First-principles data

| Compound | Symmetry | Theory | Volume [A^3/atom] |
|---|---|---|---|
| Ta2W2O11 | R-3m | r2SCAN+D4 | 16 |